Computed values

Task: estimate the optB88-vdW//r²SCAN+rVV10 result for the reaction O-H* + Si3H8 → O-SiH2(SiH3)* + SiH4 on SiOCH, modeled as methylated amorphous SiO2 with 2.8 Si-CH3 and 1.4 OH per nm² (1.45 nm² surface unit cell) (remark: not checked against measurements; one patch of a glass that a learned potential made; the slab may have a lower form).
Answer: reaction energy with the products still adsorbed, referenced to the separated reactants -1.46 eV, reaction energy from the separated reactants to the separated products -1.25 eV and energy cost of desorbing the volatile by-product 0.21 eV

Task: estimate the rev-vdW-DF2 result for Al(CH3)3_ads + MoOF4_ads → Al(CH3)3F_ads + MoOF3_ads over Mo(110) (remark: this method puts whole depositions too far uphill).
Answer: reaction energy at infinite separation of the adsorbed species -0.42 eV

Q: What does RPBE//rev-vdW-DF2 give for the reaction Ti(cyclo[CCHCHCHCH])(N(CH3)2)3* → Ti(N(CH3)2)3* + cyclo[CCHCHCHCH]* on Si-terminated C54-TiSi2(111) (remark: this method puts whole depositions too far uphill; the surface itself rearranges)?
A: The reaction energy at infinite separation of the adsorbed species is 0.04 eV.

Task: estimate the RPBE//rev-vdW-DF2 result for the decomposition of *CCCCC to *CCCC and *C over PtSi(011) with Si termination (axis convention b < a < c) (remark: not checked against measurements).
Answer: reaction energy at infinite separation of the adsorbed species 1.03 eV

Task: estimate the rev-vdW-DF2 result for the reaction CH2C* → CHC* + H* on Si-terminated IrSi(011) (axes b < a < c) (remark: not checked against measurements).
Answer: reaction energy at infinite separation of the adsorbed species 0.34 eV

Task: estimate the r²SCAN+rVV10 result for the etch step (*Si)3SiH + F(g) → (*Si)3Si• + HF(g) (F• taking H) on Si(111) with a monolayer of H (one on each outermost Si atom) (1.15 nm² supercell) (remark: not checked against measurements).
Answer: reaction energy from separated reactants to separated products -2.49 eV, relative energy of the adsorbed product state (separated reactants = 0) -2.67 eV and energy required to desorb the volatile reaction product 0.18 eV

Q: What does optB88-vdW//r²SCAN+rVV10 give for the reaction [CH3O3S]* + HfCp(NMe2)3 → NMe2* + [CH3O3S]Hf(C5H5)(NMe2)2 (HfCp(NMe2)3 = (cyclopentadienyl)tris(dimethylamido)hafnium) at a full inhibitor layer of methanesulfonic acid (bound by MeSO3H → CH3SO3* + ½ H2; 5.4 per nm²) on bare Cu(111) surface (1.48 nm² surface unit cell) (remark: not checked against measurements; a surface atom is drawn up, over an unknown barrier; the reference layer relaxed to a lower form)?
A: The reaction energy with the products still adsorbed, referenced to the separated reactants is -0.40 eV and the reaction energy from the separated reactants to the separated products is 0.42 eV.

Task: estimate the RPBE//rev-vdW-DF2 result for Mo(NH2)Cl3* + H* → Mo(NH2)Cl2* + HCl* on the Mo/N-terminated β-Mo2N(001) surface (remark: this method puts whole depositions too far uphill).
Answer: reaction energy at infinite separation of the adsorbed species 1.96 eV

Q: What does rev-vdW-DF2//r²SCAN+rVV10 give for the reaction O-H* + HfCp2Me2 → O-Hf(C5H5)Me2* + CpH (HfCp2Me2 = bis(cyclopentadienyl)dimethylhafnium) at a full inhibitor layer of (dimethylamino)trimethylsilane (bound by SiMe3(NMe2) + H* → SiC3H9* + C2H7N; 2.5 per nm²), less one molecule per cell, on amorphous HfO2 with 6.7 OH/nm² (1.19 nm² surface unit cell) (remark: not checked against measurements; one patch of a glass that a learned potential made)?
A: The reaction energy with the products still adsorbed, referenced to the separated reactants is -0.89 eV and the reaction energy from the separated reactants to the separated products is -0.52 eV.

Task: estimate the rev-vdW-DF2 result for SiHCl* → SiCl* + H* on Rh(111) (remark: not checked against measurements).
Answer: reaction energy at infinite separation of the adsorbed species -0.71 eV

Q: What does ωB97M-V//r²SCAN+rVV10 give for the reaction SiMe3(NMe2) → SiC5H15N(H)* (in which the surface's O-H bond parts, with what it took from the surface in brackets; SiMe3(NMe2) = (dimethylamino)trimethylsilane) on hydroxylated rutile SnO2(110), with 4.7 terminal OH and 4.7 bridging OH per nm² (1.29 nm² cell) (remark: not checked against measurements; sensitive to the slab's thickness)?
A: The reaction energy with the products still adsorbed, referenced to the separated reactants is -1.02 eV.

Q: What does r²SCAN+rVV10 give for the reaction [C4H9S]* + HfCl4 → Cl* + [C4H9S]HfCl3 at a full inhibitor layer of butanethiol (bound by BuSH → C4H9S* + ½ H2; 6.1 per nm²), less one molecule per cell, on bare Co(0001) surface (1.47 nm² surface unit cell) (remark: not checked against measurements; the separated products may be too high)?
A: The reaction energy from the separated reactants to the separated products is 1.20 eV.